First-principles data

With LAK on r2SCAN geometries, we obtain for an O atom (bonded to 1 In, 1 Ga and 1 Zn; 2.55 Å from the defect) at interstitial H (charge -1; as H on metal; nearest metals Zn at 1.8 Å, Ga at 1.8 Å, Zn at 2.2 Å, Zn at 2.5 Å and Zn at 2.7 Å) in amorphous InGaZnO_x (In/Ga/Zn molar ratio 1/1/4) (remark: such values missed their lab check; a learned potential made the glass; usually not the lowest form at this charge) a quadrupole coupling C_Q of ¹⁷O of 4.73 MHz.

With r2SCAN with semicore states, we obtain for an O atom (bonded to 2 In and 2 Zn at 1.92 to 2.54 Å) in amorphous InGaZnO_x (In/Ga/Zn molar ratio 2/1/3) (defect-free quenched configuration #4) (remark: such values missed their lab check; a learned potential made the glass) a quadrupole coupling C_Q of ¹⁷O of 2.16 MHz.

Calculations on an O atom (bonded to 2 Ga and 1 Zn at 1.81 to 2.01 Å) in amorphous gallium zinc oxide with an atomic Ga:Zn ratio of 2:1 (defect-free quenched configuration #3) with LAK on r2SCAN geometries (remark: such values missed their lab check; a learned potential made the glass) yield a quadrupole coupling C_Q of ¹⁷O of 5.27 MHz.

Calculations on an O atom (bonded to 3 In and 1 Zn; to 3 In and 2 Zn without the defect; 2.93 Å from the defect) at an O vacancy (charge +2; the missing O was bonded to 1 In and 3 Zn; nearest metals Zn at 2.2 Å, Zn at 2.4 Å, Zn at 2.4 Å, In at 2.6 Å and Zn at 3.1 Å) in amorphous indium zinc oxide with an atomic In:Zn ratio of 1:3 with HSE06 on r2SCAN geometries (remark: such values missed their lab check; a learned potential made the glass) yield a quadrupole coupling C_Q of ¹⁷O of -1.63 MHz.

Calculations on an O atom (bonded to 4 In; 3.27 Å from the defect) at interstitial H (charge -1; as a hydroxyl; nearest metals In at 2.6 Å, In at 2.7 Å, In at 2.7 Å, In at 2.9 Å and In at 3.5 Å) in In2O3 in the amorphous state with LAK on r2SCAN geometries (remark: such values missed their lab check; a learned potential made the glass; it may ionize in a larger cell; metals trap two of the electrons, and in HSE06 such forms are almost never as stable as charge +1; includes a lasting rearrangement of the glass) yield a quadrupole coupling C_Q of ¹⁷O of -1.56 MHz.

Calculations on an O atom (bonded to 1 Ga and 2 Zn at 1.81 to 2.01 Å) in amorphous InGaZnO_x (In/Ga/Zn molar ratio 5/1/3) (defect-free quenched configuration #6) with r2SCAN with semicore states (remark: such values missed their lab check; a learned potential made the glass) yield a quadrupole coupling C_Q of ¹⁷O of 3.15 MHz.

With r²SCAN, we obtain for an O atom (bonded to 2 Ga and 1 Zn; 3.49 Å from the defect) at an O vacancy (charge +2; the missing O was bonded to 2 Ga and 1 Zn; nearest metals Ga at 2.1 Å, Zn at 2.6 Å, Zn at 3.0 Å, Ga at 3.3 Å and Zn at 3.4 Å) in amorphous gallium zinc oxide with an atomic Ga:Zn ratio of 1:5 (remark: such values missed their lab check; a learned potential made the glass) a quadrupole coupling C_Q of ¹⁷O of 5.37 MHz and a field-gradient asymmetry η of 0.77.

With LAK on r2SCAN geometries, we obtain for an O atom (bonded to 1 In, 1 Ga and 1 Zn; 3.65 Å from the defect) at an O vacancy (charge +2; the missing O was bonded to 1 Ga and 3 Zn; nearest metals Zn at 2.1 Å, Zn at 2.3 Å, Ga at 2.9 Å, Zn at 2.9 Å and Zn at 3.4 Å) in amorphous InGaZnO_x (In/Ga/Zn molar ratio 1/1/2) (remark: such values missed their lab check; a learned potential made the glass) a quadrupole coupling C_Q of ¹⁷O of -4.54 MHz.

With HSE06 on r2SCAN geometries, we obtain for an O atom (bonded to 1 In, 1 Ga and 1 Zn; 3.76 Å from the defect) at interstitial H (charge +1; as a hydroxyl; nearest metals Ga at 2.4 Å, Zn at 2.6 Å, In at 3.0 Å, Ga at 3.1 Å and Zn at 3.3 Å) in amorphous InGaZnO_x (In/Ga/Zn molar ratio 1/3/2) (remark: such values missed their lab check; a learned potential made the glass) a quadrupole coupling C_Q of ¹⁷O of 6.16 MHz.

Calculations on an O atom (bonded to 1 In and 3 Ga at 1.85 to 2.29 Å) in amorphous indium gallium oxide with an atomic In:Ga ratio of 1:5 (defect-free quenched configuration #8) with LAK on r2SCAN geometries (remark: such values missed their lab check; a learned potential made the glass; the sign means little, as η is near 1) yield a quadrupole coupling C_Q of ¹⁷O of -2.93 MHz.

With r²SCAN, we obtain for an O atom (bonded to 2 Ga and 2 Zn; 3.45 Å from the defect) at an O vacancy (charge 0; the missing O was bonded to 1 In, 1 Ga and 1 Zn; nearest metals Ga at 1.7 Å, Zn at 1.8 Å, Zn at 2.6 Å, In at 2.9 Å and Ga at 3.7 Å) in amorphous InGaZnO_x (In/Ga/Zn molar ratio 2/1/2) (remark: such values missed their lab check; a learned potential made the glass) a quadrupole coupling C_Q of ¹⁷O of -2.45 MHz and a field-gradient asymmetry η of 0.72.

With LAK on r2SCAN geometries, we obtain for an O atom (bonded to 3 Ga and 1 Zn at 1.88 to 2.18 Å) in amorphous Ga-Zn oxide (Ga:Zn = 1:1) (defect-free, quenched sample 6) (remark: such values missed their lab check; a learned potential made the glass) a quadrupole coupling C_Q of ¹⁷O of 3.44 MHz.

Calculations on an O atom (bonded to 1 Ga and 3 Zn; 2.44 Å from the defect) at an O vacancy with one H 2.4 Å away (charge -1; as H on metal; the missing O was bonded to 3 In and 1 Ga; the metals nearest to the vacant site are Ga at 1.4 Å, In at 1.9 Å, In at 2.1 Å, In at 2.5 Å and Ga at 3.4 Å) in InGaZnO4 in the amorphous state with HSE06 on r2SCAN geometries (remark: such values missed their lab check; a learned potential made the glass; it may ionize in a larger cell; metals trap two of the electrons, and in HSE06 such forms are almost never as stable as charge +1) yield a quadrupole coupling C_Q of ¹⁷O of -3.44 MHz.

Calculations on an O atom (bonded to 1 In, 1 Ga and 1 Zn; 2.96 Å from the defect) at an O vacancy (charge +2; the missing O was bonded to 1 In, 1 Ga and 1 Zn; nearest metals Ga at 2.2 Å, In at 2.5 Å, Zn at 2.6 Å, In at 3.1 Å and Ga at 3.5 Å) in amorphous InGaZnO_x (In/Ga/Zn molar ratio 3/2/1) with HSE06 on r2SCAN geometries (remark: such values missed their lab check; a learned potential made the glass) yield a quadrupole coupling C_Q of ¹⁷O of 4.79 MHz.

With LAK on r2SCAN geometries, we obtain for an O atom (neighbours Ga at 1.85 Å (which has 4 O), Ga at 2.08 Å (5 O), In at 2.12 Å (5 O); 2.16 Å from the defect) at an O vacancy (charge +2; the missing O was bonded to 1 In and 3 Ga; nearest metals In at 2.0 Å, Ga at 2.3 Å, Ga at 2.3 Å, Ga at 2.6 Å and Ga at 3.4 Å) in amorphous In-Ga-Zn oxide (In:Ga:Zn = 1:2:1) (remark: such values missed their lab check; a learned potential made the glass; includes a lasting rearrangement of the glass) a quadrupole coupling C_Q of ¹⁷O of 4.26 MHz and a field-gradient asymmetry η of 0.50.

Calculations on an O atom (bonded to 2 In and 2 Ga; to 1 In and 2 Ga without the defect; 2.95 Å from the defect) at interstitial H (charge -1; as a hydroxyl; nearest metals In at 2.6 Å, Ga at 2.8 Å, In at 2.9 Å, Ga at 3.0 Å and In at 3.1 Å) in amorphous InGaZnO_x (In/Ga/Zn molar ratio 2/3/1) with LAK on r2SCAN geometries (remark: such values missed their lab check; a learned potential made the glass; metals trap two of the electrons, and in HSE06 such forms are almost never as stable as charge +1; includes a lasting rearrangement of the glass) yield a quadrupole coupling C_Q of ¹⁷O of 2.92 MHz.

Calculations on an O atom (bonded to 3 In; 2.88 Å from the defect) at an O vacancy holding one H (charge -1; as H on metal; the missing O was bonded to 2 In and 1 Ga; nearest metals Ga at 1.8 Å, In at 2.0 Å, In at 2.4 Å, In at 3.4 Å and In at 3.5 Å) in amorphous indium gallium oxide with an atomic In:Ga ratio of 2:1 with r²SCAN (remark: such values missed their lab check; a learned potential made the glass; it may ionize in a larger cell; metals trap two of the electrons, and in HSE06 such forms are almost never as stable as charge +1; includes a lasting rearrangement of the glass) yield a quadrupole coupling C_Q of ¹⁷O of 4.89 MHz and a field-gradient asymmetry η of 0.24.

Calculations on an O atom (bonded to 1 In, 1 Ga and 1 Zn at 1.81 to 2.07 Å) in amorphous InGaZnO_x (In/Ga/Zn molar ratio 1/3/6) (defect-free quenched configuration #7) with LAK on r2SCAN geometries (remark: such values missed their lab check; a learned potential made the glass) yield a quadrupole coupling C_Q of ¹⁷O of 4.96 MHz.

Calculations on an O atom (bonded to 4 In at 2.14 to 2.33 Å) in amorphous indium gallium oxide with an atomic In:Ga ratio of 3:1 (defect-free quenched configuration #8) with r2SCAN with semicore states (remark: such values missed their lab check; a learned potential made the glass) yield a quadrupole coupling C_Q of ¹⁷O of 1.20 MHz.

With LAK on r2SCAN geometries, we obtain for an O atom (bonded to 1 In, 1 Ga and 1 Zn; 1.98 Å from the defect) at interstitial H (charge -1; as a hydroxyl; nearest metals Ga at 2.4 Å, Ga at 2.6 Å, Zn at 2.7 Å, Ga at 2.8 Å and In at 3.0 Å) in amorphous In-Ga-Zn oxide (In:Ga:Zn = 1:4:1) (remark: such values missed their lab check; a learned potential made the glass; it may ionize in a larger cell; metals trap two of the electrons, and in HSE06 such forms are almost never as stable as charge +1) a quadrupole coupling C_Q of ¹⁷O of 3.80 MHz.

With r2SCAN with semicore states, we obtain for an O atom (bonded to 1 Ga and 3 Zn at 1.84 to 2.05 Å) in amorphous gallium zinc oxide with an atomic Ga:Zn ratio of 1:2 (defect-free quenched configuration #4) (remark: such values missed their lab check; a learned potential made the glass) a quadrupole coupling C_Q of ¹⁷O of -2.13 MHz.

With LAK on r2SCAN geometries, we obtain for an O atom (neighbours In at 2.12 Å (which has 5 O), In at 2.23 Å (6 O), In at 2.40 Å (6 O), In at 2.43 Å (6 O); 1.73 Å from the defect) at an O vacancy with one H 4.1 Å away (charge +1; as H on metal; the missing O was bonded to 4 In; the metals nearest to the vacant site are In at 2.2 Å, In at 2.3 Å, In at 2.5 Å, In at 2.7 Å and Zn at 2.9 Å) in amorphous indium zinc oxide with an atomic In:Zn ratio of 5:1 (remark: such values missed their lab check; a learned potential made the glass; the sign means little, as η is near 1) a quadrupole coupling C_Q of ¹⁷O of 1.34 MHz and a field-gradient asymmetry η of 0.63.

With r²SCAN, we obtain for an O atom (bonded to 2 Ga; 3.20 Å from the defect) at an O vacancy with one H 2.9 Å away (charge -1; as H on metal; the missing O was bonded to 3 Ga; the metals nearest to the vacant site are Ga at 1.5 Å, Ga at 1.6 Å, Ga at 2.1 Å, Ga at 3.1 Å and Ga at 3.5 Å) in amorphous gallium zinc oxide with an atomic Ga:Zn ratio of 5:1 (remark: such values missed their lab check; a learned potential made the glass; metals trap two of the electrons) a quadrupole coupling C_Q of ¹⁷O of 5.12 MHz and a field-gradient asymmetry η of 0.60.

With LAK on r2SCAN geometries, we obtain for an O atom (bonded to 2 In and 2 Ga; 3.89 Å from the defect) at an O vacancy (charge +2; the missing O was bonded to 2 In and 2 Zn; nearest metals Zn at 2.1 Å, In at 2.2 Å, In at 2.6 Å, Zn at 2.8 Å and Zn at 3.1 Å) in amorphous InGaZnO_x (In/Ga/Zn molar ratio 5/1/6) (remark: such values missed their lab check; a learned potential made the glass) a quadrupole coupling C_Q of ¹⁷O of 2.63 MHz.